DFT results

According to rev-vdW-DF2//r²SCAN+rVV10, the reaction Si(SiH3)4(g) + H* → Si(SiH3)3* + SiH4(g) (exchange with a surface group; the two bonds swap partners) at a surface Ge atom next to Ge on H-covered Si(001)-2×1 (2.36 nm² cell) (remark: not checked against measurements) has a reaction energy (from the separated reactants to the separated products) of -0.71 eV.
At the HSE level, an In_Ga-F_i pair in hexagonal GaN (charge 0, spin 1/2, about C1 symmetry, nucleus: N with 3 Ga at 1.90 to 1.99 Å and 1 F at 2.19 Å, with the most spin) (remark: this charge is never the stable one) shows a principal ¹⁴N hyperfine value (smallest in size) of -6.86 MHz, a principal ¹⁴N hyperfine value (middle in size) of -7.10 MHz, a principal ¹⁴N hyperfine value (largest in size) of 113 MHz and a core-polarization part of the isotropic ¹⁴N hyperfine coupling of -40.8 MHz.
According to r²SCAN+rVV10//rev-vdW-DF2, the reaction C6H6* → cyclo[CCHCHCHCHCH]* + H* on Si-terminated Mo3Si(110) precovered with 17.7 Si per nm² (surface cell area 1.35 nm²) (remark: the same calculation in rev-vdW-DF2 missed its lab check on clean surfaces' barriers; the search may have missed a lower arrangement of the layer) has an activation barrier from the adsorbed reactant of 0.98 eV, an energy of the transition state relative to the gas-phase reactant of 0.33 eV and an energy of the transition state less that on the clean surface, both relative to the gas of -0.20 eV.
At the r²SCAN on HSE06 geometries level, the point defect Nb_Ge in diamond-cubic Ge (at the measured lattice, charge -1, spin 1, about Td symmetry, nucleus: Nb with 4 Ge at 2.53 Å, part of the defect and with the most spin) (remark: transition-metal guests' couplings missed their lab check; a mean over unlike nuclei or directions; much of the isotropic part may be the PAW potential's error; the PAW potential put a test molecule's isotropic part far off; the orbital term is left out, and may be large; in a test radical the isotropic part was over 25% off the all-electron value) shows an isotropic ⁹³Nb hyperfine coupling a of 1.50 MHz.